First-principles data

RPBE//rev-vdW-DF2 gives the decomposition of AlH(CH3)2* to Al(CH3)2* + H* over Al/Rh-terminated RhAl(110) in the presence of coadsorbed CH2CHCH2 (3.0 nm⁻²) (1.01 nm² cell) (remark: the clean surface's value is doubtful) an energy of the transition state less that on the clean surface, both relative to the gas of 0.54 eV.
RPBE//rev-vdW-DF2 gives scission of SiH3CH3* into CH3* and SiH3* on Si-terminated WSi2 (112) in its tetragonal form, precovered with 16.9 F atoms per nm² (1.24 nm² cell) (remark: the layer has a lower arrangement that the search missed; the barrier may be too high, as the path starts above the reactants' lowest state; the surface itself rearranges; counts from the reactant's rearranged layer; the top may be too high, as its layer is in a higher form than the reactant's; may include a further rebuilding of the surface; only an estimate, as no saddle converged; it binds differently on the clean surface) an energy of the transition state less that on the clean surface, both relative to the gas of 5.39 eV.
r2SCAN+rVV10//rev-vdW-DF2 predicts that CH3CH2I(a) → C2H5(a) + I(a) on Ru(0001) precovered with 1.3 hexafluoroacetylacetonato ligands/nm² (1.59 nm² cell, hfac: hexafluoroacetylacetonate) (remark: the same calculation in rev-vdW-DF2 missed its lab check on clean surfaces' barriers; the clean surface's cell may differ in width; further bonds break past the saddle) has an energy of the transition state less that on the clean surface, both relative to the gas of -0.10 eV.
optB88-vdW//rev-vdW-DF2 gives the reaction Ir(EtCp)(cod)* → Ir(EtCp)* + cod* on Ir(211) precovered with 7.7 O per nm² (1.82 nm² cell, cod: 1,5-cyclooctadiene) (remark: the same calculation in rev-vdW-DF2 missed its lab check on clean surfaces' barriers; the clean surface was searched harder than the layer; it binds differently on the clean surface) an energy of the transition state less that on the clean surface, both relative to the gas of 2.14 eV.
r2SCAN+rVV10//rev-vdW-DF2 predicts that HCHO* dissociation to HCO* + H* on C6H6/Mo(110) with 1.7 C6H6 species/nm² (1.75 nm² cell) (remark: the same calculation in rev-vdW-DF2 missed its lab check on clean surfaces' barriers; the clean surface's cell may differ in width) has an energy of the transition state less that on the clean surface, both relative to the gas of -0.02 eV.
r2SCAN+rVV10//rev-vdW-DF2 gives the reaction Cu(hfac)(cod)* → Cu(cyclo[CCH2CH2CHCHCH2CH2CH])(hfac)* + H* on Al-terminated θ-CuAl2(001) precovered with 1.6 hfac per nm² (1.83 nm² cell, cod: 1,5-cyclooctadiene, hfac: hexafluoroacetylacetonate) (remark: the same calculation in rev-vdW-DF2 missed its lab check on clean surfaces' barriers; the barrier may be far too high, as the path may not begin at the reactant's lowest pose; the surface itself rearranges; the layer rearranges into a higher form than its reference, and a lower one may exist; it binds differently on the clean surface) an energy of the transition state less that on the clean surface, both relative to the gas of 0.49 eV.
rev-vdW-DF2 predicts that the step RuCl4* → RuCl3* + Cl* on Cl-precovered CsCl-type RuSi(110) (Ru/Si termination, 6.2 Cl nm⁻²) (0.97 nm² cell) (remark: this method missed its lab check on clean surfaces' barriers; the saddle has no imaginary mode on a rigid slab; the surface itself rearranges; the layer rearranges into a higher form than its reference, and a lower one may exist; the search may have missed a lower arrangement of the layer) has an energy of the transition state less that on the clean surface, both relative to the gas of 1.96 eV.
rev-vdW-DF2 predicts that the reaction Ir(C2H4)* → Ir* + C2H4* on Al/Ir-terminated IrAl(110) precovered with 5.9 AlCl per nm² (1.02 nm² cell) (remark: this method missed its lab check on clean surfaces' barriers; the layer rearranges into a higher form than its reference, and a lower one may exist; only an estimate, as no saddle converged; the clean surface's value is doubtful) has an energy of the transition state less that on the clean surface, both relative to the gas of -0.89 eV.
RPBE//rev-vdW-DF2 predicts that the reaction Rh(C2H4)2(Cp)* + O* → Rh(C2H4)2* + cyclo[CH(O)CHCHCHCH]* on Rh(111) precovered with 5.1 O per nm² (1.57 nm² cell) (remark: only an estimate, as no saddle converged; the clean surface's cell may differ in width; the clean surface's value is doubtful; it binds differently on the clean surface) has an energy of the transition state less that on the clean surface, both relative to the gas of 0.28 eV.
RPBE//rev-vdW-DF2 predicts that the reaction Si2Cl6* → 2 SiCl3* on Ni/Si-terminated NiSi(111) precovered with 0.6 iPr-dad per nm² (1.54 nm² cell, iPr-dad: 1,4-diisopropyl-1,4-diazabutadiene) (remark: only an estimate, as no saddle converged; the clean surface's cell may differ in width; the clean surface's value is doubtful) has an energy of the transition state less that on the clean surface, both relative to the gas of -0.13 eV.
optB88-vdW//rev-vdW-DF2 predicts that the reaction AlH3(N(CH3)3)* → AlH2(N(CH3)3)* + H* on Al/Ni-terminated NiAl(110) precovered with 2.4 dmap per nm² (1.64 nm² cell, dmap: 1-dimethylamino-2-propoxide) (remark: the same calculation in rev-vdW-DF2 missed its lab check on clean surfaces' barriers; the layer has a lower arrangement that the search missed; the clean surface's cell may differ in width) has an energy of the transition state less that on the clean surface, both relative to the gas of 0.05 eV.
r2SCAN+rVV10//rev-vdW-DF2 predicts that the reaction CoCp2* → Co(Cp)* + (Cp)* on Co/Si-terminated CoSi(100) precovered with 14.1 Si per nm² (1.56 nm² cell) (remark: the same calculation in rev-vdW-DF2 missed its lab check on clean surfaces' barriers; the energy of spin polarization is rev-vdW-DF2's; the clean surface's value is doubtful; DFT didn't follow the whole path; the slab's lower magnetic state isn't used; may be off by tenths of an eV, from the treatment of spin; it binds differently on the clean surface) has an energy of the transition state less that on the clean surface, both relative to the gas of 0.42 eV.
optB88-vdW//rev-vdW-DF2 gives the reaction Ru(acac)2(CO)2* → Ru(acac)(CO)2* + acac* on Al-terminated RuAl(100) precovered with 4.3 C2H5 per nm² (1.61 nm² cell, acac: acetylacetonate) (remark: the same calculation in rev-vdW-DF2 missed its lab check on clean surfaces' barriers; the clean surface was searched harder than the layer; only an estimate, as no saddle converged; it binds differently on the clean surface) an energy of the transition state less that on the clean surface, both relative to the gas of 2.41 eV.
r2SCAN+rVV10//rev-vdW-DF2 gives the reaction Mo((CH3)3CN)2(N(CH3)2)2* → Mo(CH3C(CH2)(CH3)N)((CH3)3CN)(N(CH3)2)2* + H* on Si-terminated tetragonal MoSi2(112) precovered with 4.8 H per nm² (1.65 nm² cell) (remark: the same calculation in rev-vdW-DF2 missed its lab check on clean surfaces' barriers; it binds differently on the clean surface) an energy of the transition state less that on the clean surface, both relative to the gas of 0.24 eV.
rev-vdW-DF2 predicts that the reaction Si2Cl6* → 2 SiCl3* on Si-terminated Mo3Si(110) precovered with 17.7 Mo per nm² (1.35 nm² cell) (remark: this method missed its lab check on clean surfaces' barriers; only an estimate, as no saddle converged; a reactant or product has no intact minimum; the clean surface's value is doubtful; it binds differently on the clean surface) has an energy of the transition state less that on the clean surface, both relative to the gas of -0.85 eV.
optB88-vdW//rev-vdW-DF2 predicts that adsorbed SiH4 reacting with adsorbed Cl to give adsorbed SiH3 plus adsorbed HCl on the Si-terminated (111) surface of CoSi2 precovered with 9.9 Cl per nm² (1.12 nm² cell) (remark: the same calculation in rev-vdW-DF2 missed its lab check on clean surfaces' barriers; the layer has a lower arrangement that the search missed; the barrier may be too high, as the path starts above the reactants' lowest state; the surface itself rearranges; the layer rearranges into a higher form than its reference, and a lower one may exist; may include a further rebuilding of the surface; the clean surface's value is doubtful) has an energy of the transition state less that on the clean surface, both relative to the gas of 2.70 eV.
RPBE//rev-vdW-DF2 gives the reaction SiH3CH3* → CH3* + SiH3* on Si-terminated PtSi(011) (axes b < a < c) precovered with 17.7 Pt per nm² (1.58 nm² cell) (remark: only an estimate, as no saddle converged; it binds differently on the clean surface) an energy of the transition state less that on the clean surface, both relative to the gas of -0.56 eV.
RPBE//rev-vdW-DF2 gives SiH3CH3* → CH3* + SiH3* on NiSi2(111) with Si termination and a CH2CHCH2 precoverage of 5.2 per nm² (1.15 nm² cell) (remark: the layer has a lower arrangement that the search missed; the barrier may be too high, as the path starts above the reactants' lowest state; the layer rearranges into a higher form than its reference, and a lower one may exist; the search may have missed a lower arrangement of the layer; it binds differently on the clean surface) an energy of the transition state less that on the clean surface, both relative to the gas of 2.30 eV.
optB88-vdW//rev-vdW-DF2 predicts that the reaction NiCp(NO)* → Ni(cyclo[CCHCHCHCH])(NO)* + H* on Ni-terminated δ-Ni2Si(100) (axes b < a < c) precovered with 13.4 Si per nm² (1.05 nm² cell) (remark: the same calculation in rev-vdW-DF2 missed its lab check on clean surfaces' barriers; the surface itself rearranges; it binds differently on the clean surface) has an energy of the transition state less that on the clean surface, both relative to the gas of 0.53 eV.
optB88-vdW//rev-vdW-DF2 predicts that SiH3Cl* → SiH2Cl* + H* on the Si-terminated TaSi2(10-12) surface with 3.9 N(CH3)2/nm² preadsorbed (1.53 nm² cell) (remark: the same calculation in rev-vdW-DF2 missed its lab check on clean surfaces' barriers; the saddle has no imaginary mode on a rigid slab; the layer rearranges into a higher form than its reference, and a lower one may exist; it binds differently on the clean surface) has an energy of the transition state less that on the clean surface, both relative to the gas of 0.66 eV.
r2SCAN+rVV10//rev-vdW-DF2 predicts that SiH3CH3(a) → SiH2CH3(a) + H(a) on Si-terminated NbSi2(10-12) predosed to a coverage of 5.2 I atoms/nm² (1.53 nm² cell) (remark: the same calculation in rev-vdW-DF2 missed its lab check on clean surfaces' barriers; the surface itself rearranges; the layer rearranges into a higher form than its reference, and a lower one may exist; it binds differently on the clean surface) has an energy of the transition state less that on the clean surface, both relative to the gas of 0.48 eV.